Computed values

delafossite silver indium oxide [R3̄m] / r2SCAN / formation energy -1.27 eV/atom
CaZn₃In [I4mm], under biaxial strain of -1% in the (100) plane / r2SCAN / lattice constant a 4.291 Å / lattice constant c 11.14 Å / density 5.685 g/cm³ / mean distance to the nearest neighbour 2.678 Å / shortest distance from Zn to its first shell of neighbours 2.506 Å / longest distance from Zn to its first shell of neighbours 3.067 Å
ZnGeIn2O5 [P3m1] / SevenNet-0 (machine-learned potential) (remark: doubtful: it includes the strain energy of another functional's geometry) / formation energy -1.18 eV/atom
Sr3GeH2 [Cmcm] / PET-OMat-S (machine-learned potential) / formation energy -0.50 eV/atom